Task: estimate the r²SCAN+rVV10 result for the rhombohedral Lu₄Ba₃O₉(011̄2) surface [R32].
Answer: surface energy 1.13 J/m2